First-principles data

orthorhombic TiCoAl intermetallic (Cmcm), (100) surface plane, 7.7 Å thin film
functional: hybrid DFT (HSE06)
work function: 4.12 eV